Simulation summary

crystal	symmetry	theory	mean electron effective mass [m_e]
Sr$_2$AlWO$_6$	No. 139	r2SCAN+U	1.10
CaAs$_2$O$_6$	No. 162	r2SCAN	0.49
KTiCl4	C2/c	r2SCAN+U+rVV10	5.50
Pb$_2$LaUS$_6$	No. 146	r2SCAN+rVV10	11.00
I$_2$BrCl	No. 36	r2SCAN+rVV10	1.20
PbY$_2$NpO$_8$	No. 65	r2SCAN	1.30
NpO$_2$(SO$_4$)	No. 14	r2SCAN	49.00
K2Tl2P2S6	C2/m	r2SCAN+rVV10	0.72
Ti$_3$W$_2$O$_{12}$	No. 60	r2SCAN	1.20
Na$_2$GeTeS$_4$	No. 82	r2SCAN	1.30
(H$_3$O)(HF)F	No. 14	r2SCAN+rVV10	0.56
RbNa$_3$S$_2$	No. 12	r2SCAN+rVV10	0.36